Computed values

AgLiNbO6Ta (No. 146), under uniaxial strain of +2% in the [0001] direction by PBE (remark: doubtful) => hole mass (harmonic mean over directions) 1.801 m_e
Cl6CsLi4Rb (No. 12), (001) biaxial strain, ε = +1% by PBE => hole mass (harmonic mean over directions) 1.299 m_e, energy relative to the unstrained cell 0.544 meV/atom, mean in-plane stress, positive in tension 0.442 GPa
Al7As4Sb3 (No. 160), (0001) biaxial strain, ε = +1% by LDA => hole mass (harmonic mean over directions) 0.265 m_e, energy relative to the unstrained cell 2.175 meV/atom, mean in-plane stress, positive in tension 1.379 GPa
AlGa2LuO6 (No. 146), at the lattice parameters of ScGa2AlO6 by r2SCAN => hole mass (harmonic mean over directions) 2.094 m_e
AlGa5N6 (No. 157), +2% [11-20] uniaxial strain, lateral dimensions fixed by LDA => hole mass (harmonic mean over directions) 0.487 m_e
Ga4SeTe3 (No. 156), under uniaxial strain of +2% in the [0001] direction by r2SCAN+D3(BJ) => hole mass (harmonic mean over directions) 0.308 m_e
Hf3N8Si3 (No. 146), +2.25% [0001] uniaxial strain, lateral dimensions fixed by PBE (remark: doubtful) => hole mass (harmonic mean over directions) 2.406 m_e, energy relative to the unstrained cell 6.859 meV/atom
CoAlO3 (R-3), at 9 GPa by PBEsol (remark: doubtful) => hole mass (harmonic mean over directions) 3.745 m_e
GeSSe (No. 1) by LDA => hole mass (harmonic mean over directions) 0.415 m_e, energy relative to the I212121 order 1.100 meV/atom
Ga5PAs4 (Cm) by r2SCAN => hole mass (harmonic mean over directions) 0.142 m_e
LiNbO3-type magnesium metasilicate, (0001) biaxial strain, ε = -1.2% by WC => hole mass (harmonic mean over directions) 1.706 m_e
Cl5Li2Lu (No. 87), under uniaxial strain of -1.5% in the [110] direction by LDA (remark: doubtful) => hole mass (harmonic mean over directions) 1.108 m_e
Al4GaN6Y (No. 156) by r2SCAN+rVV10 (remark: doubtful) => hole mass (harmonic mean over directions) 0.884 m_e
CdMgO6Sn2 (No. 146), (0001) biaxial strain, ε = +2% by PBE => hole mass (harmonic mean over directions) 2.414 m_e, mean in-plane stress, positive in tension 5.986 GPa
Ge3N8Si3 (No. 146), (0001) biaxial strain, ε = -1% by PBE (remark: doubtful) => hole mass (harmonic mean over directions) 1.355 m_e, energy relative to the unstrained cell 3.401 meV/atom
monoclinic zirconium oxide, (001) plane strained biaxially by +3%, remaining dimensions unchanged by BLYP (remark: doubtful) => hole mass (harmonic mean over directions) 2.485 m_e
BLiSe4Si (No. 82) by LDA => hole mass (harmonic mean over directions) 0.539 m_e
BiNa2O6V (No. 146) by PBEsol => hole mass (harmonic mean over directions) 3.808 m_e
BaHfO6SnSr (No. 47), under uniaxial strain of -0.8% in the [010] direction by PBEsol (remark: doubtful) => hole mass (harmonic mean over directions) 1.143 m_e
KYS2 (R-3m) by r2SCAN => hole mass (harmonic mean over directions) 0.602 m_e
In4N5Y (No. 87), (001) biaxial strain, ε = +1.5% by LDA => hole mass (harmonic mean over directions) 0.544 m_e
CdHgSe3Sn (No. 156) by LDA (remark: doubtful: the gap is so narrow that the bands may be inverted) => hole mass (harmonic mean over directions) 0.497 m_e
SnSiGeO6 (P1), -4.5% biaxial strain in the (001) plane by PBE (remark: doubtful) => hole mass (harmonic mean over directions) 4.187 m_e
SnSi4C5 (Imm2), +0.5% biaxial strain in the (001) plane by LDA => hole mass (harmonic mean over directions) 0.595 m_e
HgMnS2 (Cm) by AM05 (remark: doubtful) => hole mass (harmonic mean over directions) 1.212 m_e
defect chalcopyrite zinc thiogallate, (001) biaxial strain, ε = -1% by PBEsol => hole mass (harmonic mean over directions) 0.407 m_e, energy relative to the unstrained cell 1.057 meV/atom, mean in-plane stress, positive in tension -0.716 GPa
InN2Sc (No. 74) by r2SCAN (remark: doubtful) => hole mass (harmonic mean over directions) 0.576 m_e
Li8OS3 (No. 221) by PBEsol+D3(BJ) (remark: doubtful) => hole mass (harmonic mean over directions) 0.749 m_e
Cd2MgTe8Zn5 (No. 156) by PBE => hole mass (harmonic mean over directions) 0.268 m_e
I4PbZn (No. 156), (0001) biaxial strain, ε = +2.4% by GLLB-SC => hole mass (harmonic mean over directions) 0.699 m_e
Zn4GeSiO8 (I-4), +1.5% uniaxial strain along [001] by PBE => hole mass (harmonic mean over directions) 2.923 m_e
TiSi3Ge4 (P-43m) by revTPSS => hole mass (harmonic mean over directions) 7.180 m_e